Calculated properties

* baddeleyite (zirconium oxide), Cl–Ga defect pair (ClO–GaZr), charge state +1, total spin 1/2, O site with CN = 3 (avg. O–Zr 2.09 Å), point group ≈ C1: DD-PBE0 on HSE06 geometries (remark: this charge is never the stable one) net spin on all the Cl atoms 0.02 electrons, net spin on all the Ga atoms 0.00 electrons, net spin on all the O atoms 1.02 electrons, net spin on all the Zr atoms -0.03 electrons